With r²SCAN, we obtain for Fe on Al's site in Ti2AlN (P63/mmc) a Bader charge on Fe of -1.05 e, a local magnetic moment on Fe of 2.83 μB, an Ω_rel of -1.3 Å³, a d_min(Fe-Ti) of 2.81 Å and a d_min(Fe-Al) of 2.91 Å.

With r²SCAN, we obtain for Fe_{i} diffusion in TiB2 (titanium diboride) (P6/mmm) a Bader charge on Fe at the saddle point of -0.36 e, a transition-state iron magnetic moment of 0 μB, a transition-state relaxation volume of 16.0 Å³, a closest Fe-B contact in the saddle-point configuration of 1.87 Å and a closest Fe-Ti contact in the saddle-point configuration of 1.89 Å.

Calculations on Fe diffusing by the vacancy mechanism in WSi2 (tungsten silicide) (I4/mmm) (substitutional on the W site, paired with V_W) with r²SCAN yield a Bader charge on Fe at the saddle point of 0.01 e, a transition-state iron magnetic moment of 1.57 μB, a transition-state relaxation volume of 4.0 Å³ and a closest Fe-Si contact in the saddle-point configuration of 2.34 Å.

With r²SCAN, we obtain for a single Fe atom inserted into an organosilicate glass network (SiCOH) with a 2:3 ratio of methyl groups to Si atoms (charge: +1, configurational average over supercells) (remark: the glass is a bond-switching model) a Bader charge of Fe in the initial-state minimum before the hop of 0.84 e, a total magnetization at the starting point of the migration path of 3 μB, a shortest interatomic distance to Fe in the initial state of migration of 2.04 Å and a glass strain energy at the initial minimum of the migration path of 0.62 eV.